Simulation summary

rev-vdW-DF2 gives Rh(CH3NC(CH3)NCH2)* on Al/Rh-terminated RhAl(110) a closest Rh(ads)–Al(surf) contact of 2.37 angstrom, a shortest bond from adsorbate Rh to surface Rh of 2.76 angstrom, a closest N(ads)–Rh(surf) contact of 2.13 angstrom, a closest N(ads)–Al(surf) contact of 1.95 angstrom, a d(Rh–C) in the adsorbate of 2.06 angstrom and a longest intra-adsorbate C-N bond length of 1.46 angstrom.
B2GP-PLYP-D3(BJ)//ωB97X-D3(BJ) gives the gas-phase dissociative electron attachment e⁻ + Mo(NtBu)(NH2)2 → Mo(NH2)2⁻ + NtBu (remark: not checked against measurements; a ground state's spin is unsure; spin-contaminated) a 0 K thermochemical limit for the reaction of 4.57 eV.
HSE06 gives a nearest-neighbor N_C–O_i pair in 4H-SiC (most stable geometry for each charge state) (remark: not checked against measurements) a lowest principal elastic dipole moment at charge -1 and E_F = E_v (positive sign: defect expands the lattice) of 9.1 eV, a P_2 (principal elastic dipole components ordered P_1 ≤ P_2 ≤ P_3, positive = expansive), q = -1, E_F = E_VBM of 9.7 eV and a maximum principal elastic dipole, charge -1, E_F − E_VBM = 0 (positive for expansion) of 12.0 eV.
transition-state theory on PBE0-D3(BJ) predicts that the gas-phase reaction SeH(NEt2) → SeH(NHEt) + C2H4 (remark: not checked against measurements) has a log10 of the first-order rate coefficient at the high-pressure limit, in s⁻¹, at 200 °C of -15.6, a log10 of the first-order rate coefficient at the high-pressure limit, in s⁻¹, at 300 °C of -10.4 and a log10 of the first-order rate coefficient at the high-pressure limit, in s⁻¹, at 400 °C of -6.8.
r²SCAN with HSE06 band edges gives the Ag_Sc defect in ScAl7N8 (No. 8) (alloy with an ordered atomic arrangement) (remark: less sure for a partly filled d or f shell; the host's gap may be too narrow) a (1+/0) charge transition level above the VBM of 1.53 eV and a (1+/0) charge transition level below the CBM of 3.81 eV.
PBEsol gives Pca2₁ HfO2 with 3.12% Ca on cation sites, compensated by vacancies on 1.56% of O sites ((001)-oriented film at 0% biaxial strain, single Hf31CaO63 special quasirandom structure, lowest unconstrained polarization-switching path found for 32 formula units) (remark: not checked against measurements; the path passes a structure below both polar states) a polarization reversal barrier of 32.1 meV per formula unit.
ωB97M-V without VV10//ωB97X-D3(BJ) gives gaseous CF3CHFCHF2 (name: 1,1,1,2,3,3-hexafluoropropane) a μ of 0.22 D and a mean static electronic polarizability volume α′ of 6.55 Å3.
r²SCAN+rVV10 gives one NH3 molecule in organosilicate glass (SiCOH) with one methyl group to each Si (modelled as Si22C22O33H66) (remark: not checked against measurements; the glass is a bond-switching model; in some cells what the saddle joins is unconfirmed, or the barrier is only a lower bound for its path, or a lower path may be missing, or one of the path's saddles is unconfirmed, so the barrier may be too low, or the top is approximate, as no saddle converged, or the gas only turns or shifts at the saddle) an overall permeation barrier along the optimal minimum-energy path (MEP) through the glass, referenced to the isolated gas species (5-cell median) of -0.03 eV, a ZPVE-corrected permeation energy barrier (top of the easiest percolation path through the glass, free gas taken as zero, median over 5 cells) of 0.04 eV, an energy barrier for diffusion along the easiest path through the glass (highest point minus lowest-energy site, median of 5 supercells) of 0.40 eV and a ZPE-corrected diffusion barrier (highest point on the lowest-barrier path through the glass, relative to the most stable site, median of 5 cells) of 0.41 eV.
RPBE//r²SCAN+rVV10 predicts that the reaction Al(CH3)* + 2 F* → Al vacancy + AlF2(CH3)(g) at a top Al atom (originally bonded to 3 O and 3 F) on (0001) surface of fluorinated α-Al2O3, 15.3 F atoms/nm² (1.37 nm² slab cell) (remark: not checked against measurements) has an E_des(etch product) of 1.05 eV.
HSE06 predicts that a vacancy of O in rutile GeO2 (P42/mnm) (charge +1, spin 1/2, about C2v symmetry, nucleus: O with 3 Ge at 1.86 to 1.95 Å, 1.86 Å from the atom with the most spin) (remark: this charge is never the stable one) has an isotropic hyperfine interaction with the oxygen-17 nucleus of -146 MHz, a ¹⁷O anisotropic hfi parameter (A∥ − a)/2 of -14.5 MHz, a ¹⁷O nuclear quadrupole coupling e²Qq/h of 9.09 MHz, an EFG asymmetry (V_xx − V_yy)/V_zz of 0.03, a Voronoi spin population of the atom of 0.098 electrons and a PAW-sphere s spin population of the atom of 0.016 electrons.
LAK + a wind-force scattering model gives the migration of a substitutional Sn impurity atom into a neighboring V_Ag in Ag (No. 225) (2.9 Å hop along (0, 0.5, 0.5) in fractional coordinates) (remark: the same calculation in r2SCAN missed its lab check) a wind effective charge–resistivity product K for current along the hop direction (negative if the atom is pushed with the electrons) of -535 uOhm cm.
PBEsol gives the band of the twist of CH2 bonded to C and N (the lower in wavenumber of 2 such; one mode per cell) at the reacting site after the step Hf(NEtMe)4 → Hf(NEtMe)3* + NEtMe* on clean β-Si3N4(0001) surface (1.5 nm² per periodic cell) (remark: such values missed their lab check in r2SCAN+rVV10; the product may have lower forms) a harmonic frequency ω of 1206 cm^-1.
r²SCAN+rVV10 gives Mg-doped monoclinic Hf0.5Zr0.5O2 (P21/c) with Mg on 3.12% of cation sites and charge-compensating vacancies on 1.56% of O sites (Zr16Hf15MgO63 SQS supercell, one configuration, matched to the polar phase's (001) plane at 0% biaxial strain, own lowest-energy orientation) a density (ρ) of 7.805 g/cm3 and an effective polar-mode frequency of 349 cm^-1.
RPBE//rev-vdW-DF2 predicts that the reaction Al(C2H5)(dmap)* → Al(dmap)* + C2H5* on Al-terminated θ-CuAl2(001) (dmap: 1-dimethylamino-2-propoxide) (remark: this method puts whole depositions too far uphill) has a reaction energy for separately adsorbed reactants and products of 0.17 eV.
a collision-limit estimate on ωB97M(2)//PBE0-D3(BJ) with Lindemann falloff predicts that the gas-phase reaction SiI(CH3)3 → Si(CH3)3 + I (remark: not checked against measurements) has a log10(k_max / s⁻¹) at 300 °C in 100 Pa N2, with k_max an upper bound on the rate constant of -14.6.
r2SCAN gives an O atom (bonded to 2 In and 1 Zn; 3.60 Å from the defect) at an O vacancy holding one H (charge +1; as H on metal; the missing O was bonded to 3 In and 1 Ga; nearest metals Ga at 1.9 Å, In at 2.2 Å, In at 2.4 Å, In at 2.6 Å and Ga at 3.6 Å) in a-InGaZnO4 (remark: not checked against measurements; a learned potential made the glass; without the cell's charged background, about 0.2 eV higher per unit of positive charge; with the core hole its sign may differ) an initial-state ΔBE(O 1s) vs. the O mean in the defect-free film of -0.36 eV and an initial-state chemical shift of the O 1s XPS binding energy from the same atom's defect-free value of 0.05 eV.
harmonic transition-state theory on optB88-vdW//rev-vdW-DF2 predicts that the reaction cyclo[C(C(CH2)2)CHCHC(CH3)CHCH]* + O* → cyclo[C(C(CH2)2)CCHC(CH3)CHCH]* + OH* on Ru(10-15) (remark: the same calculation in rev-vdW-DF2 missed its lab check on barriers) has a log10 of the forward rate coefficient in s⁻¹ per surface site at 200 °C, for unit coverages of the reactants of -4.8, a log10 of the forward rate coefficient in s⁻¹ per surface site at 300 °C, for unit coverages of the reactants of -1.7, a log10 of the forward rate coefficient in s⁻¹ per surface site at 400 °C, for unit coverages of the reactants of 0.4 and a log₁₀(k_−1/s⁻¹), reverse step, per site with θ = 1 for each reacting adsorbate, T = 300 °C of 1.2.
r²SCAN+rVV10 gives the reaction [C2H3O2]* + HfCl4 → Cl* + [C2H3O2]HfCl3* at a full inhibitor layer of acetic acid (bound by AcOH + OH* → C2H3O2* + H2O; 3.8 per nm²), less one molecule per cell, on OH-terminated disordered RuO2 layer on Ru(0001) at 3.8 OH/nm², modelling native ruthenium oxide (in-plane cell area 1.57 nm²) (remark: one patch of a glass that a learned potential made; the reference layer relaxed to a lower form) a net Bader charge of the reacting Ru atom at the TS of 1.46 e, a net Bader charge of the reacting O atom at the TS of -1.22 e, a net Bader charge of the reacting Hf atom at the TS of 2.48 e and a net Bader charge of the reacting Cl atom at the TS of -0.55 e.
scalar-relativistic r²SCAN gives an isolated neutral C–K atom pair (positive sign corresponds to δ+ on K, lowest electronic state obtained) a dipole moment at a separation of 0.1 Å of 2.40 D, a dipole moment at a separation of 0.125 Å of 2.11 D, a dipole moment at a separation of 0.15 Å of 1.80 D, a dipole moment at a separation of 0.2 Å of 1.35 D, a dipole moment at a separation of 0.25 Å of 1.11 D and a dipole moment at a separation of 0.3 Å of 0.90 D.
rev-vdW-DF2//r²SCAN+rVV10 gives the reaction [C4H10O3P]H* + Hf(NMe2)4 → [C4H10O3P]Hf(NMe2)3* + HNMe2 (Hf(NMe2)4 = tetrakis(dimethylamido)hafnium) at a full inhibitor layer of butylphosphonic acid (bound by BuPO3H2 + OH* → PC4H10O3* + H2O; 3.4 per nm²) on amorphous TiO2 with 4.1 OH/nm² (in-plane cell area 1.46 nm²) (remark: not checked against measurements; one patch of a glass that a learned potential made) a ΔE_rxn (separated reactants → adsorbed products) of -1.74 eV.
PBE0-D3(BJ) predicts that the gas-phase reaction Re(CF3)(CO)5 → Re(CF3)(CO)4 + CO has an initial-state Re-C bond length for the ligand that is lost of 1.999 angstrom, a total WMBO to the leaving ligand of 0.80, a relaxed force constant of the bond that breaks of 255 N/m, a Bader charge of the leaving ligand in the reactant of -0.15 e and a D_e (frozen fragment geometries) of 228 kJ/mol.
r²SCAN+rVV10 gives the reaction HCl(g) → Cl(surface) + 1/2 H2(g) on initially bare Ni(111), after adsorbing 6.4 Cl per nm² (0.62 nm² cell) (remark: this method missed its lab check) an avg. reaction energy, zero to current coverage of -1.60 eV.
HSE06 gives defect complex of N_O and H near the interface of amorphous Al2O3 on amorphous InGaZnO4 (d_int = 2.7 Å (in a-InGaZnO4, from interface #2)) (remark: one site in one model; includes a wider rearrangement of the stack; an unsure charge correction; its depth differs with its charge; not checked against measurements) a detachment energy of hydrogen as a free atom, with the charge state staying at +3 of 4.30 eV, a detachment energy of hydrogen as a free atom, with the charge state staying at +2 of 3.61 eV, an E_b(H) at E_F = E_V of a-InGaZnO4 (vs. free H atom, E_b > 0 means bound) of 5.50 eV and an energy released on binding a free H atom, with the Fermi level at mid-gap of amorphous InGaZnO4 of 4.30 eV.
HSE06 predicts that BaCuP (No. 194) (r2SCAN lattice parameters and atomic positions) (remark: its Fermi surface is small, so slight doping could change this greatly) has a ρ₀λ product along a (constant mean free path approximation) of 1020 ×10⁻¹⁶ Ω m², a ρ₀λ product along c (constant mean free path approximation) of 1910 ×10⁻¹⁶ Ω m² and a resistivity-mean free path product ρλ in the constant-λ approximation (from the orientationally averaged conductivity) of 1210 ×10⁻¹⁶ Ω m².
PBEsol gives the band of the umbrella of CH3 bonded to C (3 modes per cell) at the reacting site after the step Si-H* + Hf(NEtMe)4 → Si-Hf(NEtMe)3* + HNEtMe on H/Si(100)-(2×1) at 1 ML coverage (one H on each dimerized Si) (1.2 nm² per periodic cell) (remark: not checked against measurements; the product may have lower forms; rough, from few k-points) an in-plane infrared intensity I_x + I_y per cell of 63 km/mol.
LAK on r²SCAN geometries predicts that an O atom (neighbours Ga at 1.97 Å (which has 3 O), Ga at 1.98 Å (6 O), In at 2.08 Å (5 O), Ga at 2.28 Å (5 O); 2.54 Å from the defect) at an O vacancy holding two H (charge 0; as two H on metals; the missing O was bonded to 1 In and 2 Ga; nearest metals Ga at 1.9 Å, Ga at 2.0 Å, In at 2.2 Å, In at 3.5 Å and Ga at 3.7 Å) in amorphous In-Ga oxide (In:Ga = 1:1) (remark: such values missed their lab check; a learned potential made the glass) has a nuclear quadrupole coupling constant C_Q of ¹⁷O of 3.76 MHz and an electric-field-gradient (EFG) asymmetry η of 0.84.
r²SCAN+rVV10 gives one F atom on free-standing monolayer 1H-MoS2 with O in place of one S of the upper face (where it lands from above) a largest harmonic wavenumber from the guest-only partial Hessian (sheet frozen) of 323 cm^-1 and a harmonic vib. freq. of the guest (2nd highest, frozen host) of 131 cm^-1.
r²SCAN+rVV10 gives Ti substituting for Hf in free-standing monolayer 1T-HfSe2 a preferred charge state when the Fermi level lies at the middle of the band gap of 0.00 e.
RPBE predicts that the H_i defect in Co (No. 194) (ferromagnetic, energetically preferred site, H with 6 Co neighbors) has a shortest hydrogen-cobalt distance of 1.81 angstrom and a separation of the hydrogen atom from the closest ideal H-neighboring cobalt lattice site of 1.77 angstrom.
r²SCAN+rVV10 predicts that a Si dangling bond (backed by two Si and one O) near the interface of HfO2/SiO2 on Si(001) (0.6 Å into the Si from interface 1, the upper (001) face of Si against SiO2, total charge 0, reaction: Si-H + H2O → Si-OH + H2) (remark: one path at one site in one model; the products have a lower arrangement; not checked against measurements) has an activation energy of the reverse reaction of 1.40 eV and an energy difference between final and initial states, E_f − E_i of 1.84 eV.
ωB97M-V//PBE0-D3(BJ) predicts that gaseous RhH(PF3)4 has a ground-state multiplicity of 1.
rev-vdW-DF2 predicts that the reaction cyclo[CCCH2CHCCHCHCH2]* + O* → cyclo[CCCH2CHCCCHCH2]* + OH* on Rh(211) (remark: this method missed its lab check) has an E_TS − E_IS, with the reactants adsorbed separately as the initial state of 1.22 eV.